Calculated properties

RbAlO₂ (space group Fd3̄m, cubic); r2SCAN; optical permittivity ε_opt: 2.66; minimum optical vibrational frequency: -130 cm-1; top of the phonon spectrum at Γ with the LO–TO correction applied: 991 cm-1
Na3SbS4 (space group I-43m); r2SCAN; optical permittivity ε_opt: 4.37; minimum optical vibrational frequency: 54 cm-1; top of the phonon spectrum at Γ with the LO–TO correction applied: 399 cm-1; vibrational frequency of sodium moving in phase with its own copies: 129 cm-1
RhIrI₄Cl₂ (space group C2, monoclinic); r2SCAN; optical permittivity ε_opt: 6.38
CsKCl₂F₂ (space group P4/mmm, tetragonal); r2SCAN; optical permittivity ε_opt: 2.56; lowest zone-center optical phonon frequency: 14 cm-1; top of the phonon spectrum at Γ with the LO–TO correction applied: 433 cm-1; lowest IR-active phonon frequency: 34 cm-1; birefringence Δn at zero frequency: 1.26
Li4Al3Si3O12Cl (space group P-43n); r2SCAN; optical permittivity ε_opt: 2.36; lowest zone-center optical phonon frequency: 104 cm-1; top of the phonon spectrum at Γ with the LO–TO correction applied: 1052 cm-1; average frequency of the IR-active modes: 263 cm-1
NbO₂(ClO₂) (space group P2₁, monoclinic); r2SCAN; optical permittivity ε_opt: 4.62
Tl₂Pb(SeO₄)₂ (space group R3̄m, rhombohedral); r2SCAN; optical permittivity ε_opt: 4.01
Na4OI2 (space group I4/mmm); r2SCAN; optical permittivity ε_opt: 3.21; lowest zone-center optical phonon frequency: 55 cm-1; top of the phonon spectrum at Γ with the LO–TO correction applied: 424 cm-1; lowest IR-active phonon frequency: 96 cm-1; birefringence Δn at zero frequency: 0.13
NaNi2S3 (space group R-3m); r2SCAN; optical permittivity ε_opt: 11.53; lowest zone-center optical phonon frequency: 55 cm-1; top of the phonon spectrum at Γ with the LO–TO correction applied: 388 cm-1
Pb2TmSbO6 (space group R-3); r2SCAN; optical permittivity ε_opt: 5.29; lowest zone-center optical phonon frequency: 48 cm-1; top of the phonon spectrum at Γ with the LO–TO correction applied: 751 cm-1; average frequency of the IR-active modes: 55 cm-1
Sr6HgRe12O48 (space group P422); r2SCAN; optical permittivity ε_opt: 2.55; lowest zone-center optical phonon frequency: 18 cm-1; top of the phonon spectrum at Γ with the LO–TO correction applied: 1022 cm-1
KVCl₆ (space group C2/c, monoclinic); r2SCAN; optical permittivity ε_opt: 5.89
NaLaSe₂ (space group R3̄m, rhombohedral); r2SCAN; optical permittivity ε_opt: 5.30; lowest zone-center optical phonon frequency: 106 cm-1; top of the phonon spectrum at Γ with the LO–TO correction applied: 213 cm-1
TlCaF₃ (space group R3̄, rhombohedral); HSE06; optical permittivity ε_opt: 2.37; minimum optical vibrational frequency: 51 cm-1; frequency of the highest phonon mode: 426 cm-1
NaAlGeO4 (space group I-4); r2SCAN; optical permittivity ε_opt: 2.50; lowest zone-center optical phonon frequency: 128 cm-1; top of the phonon spectrum at Γ with the LO–TO correction applied: 950 cm-1; average frequency of the IR-active modes: 203 cm-1
TlPt2S3 (space group P-3m1); r2SCAN; optical permittivity ε_opt: 12.23; lowest zone-center optical phonon frequency: 44 cm-1; top of the phonon spectrum at Γ with the LO–TO correction applied: 352 cm-1